Simulation summary

[r2SCAN] disilicon dinitride oxide (Cmc2_1, orthorhombic), ε_biax = +3% in the (001) plane: softest optical mode frequency at q = 0 (negative if unstable) = 197.0 cm⁻¹, orientation-averaged phonon thermal conductivity at room temperature = 119.5 W/(m·K), direction-averaged lattice contribution to the thermal conductivity at room temperature with every element isotopically pure = 121.9 W/(m·K)
[r2SCAN] Ba2CuNiGe6 (Amm2, orthorhombic), under 2 GPa pressure: softest optical mode frequency at q = 0 (negative if unstable) = 82.70 cm⁻¹
[SevenNet-0 (machine-learned potential)] Be2Zn3SSe4 (R3m): softest optical mode frequency at q = 0 (negative if unstable) = 43.14 cm⁻¹
[HSE06+D3(BJ)] AuNO2F6 (P2/m, monoclinic), under 1.5 GPa pressure: softest optical mode frequency at q = 0 (negative if unstable) = 50.46 cm⁻¹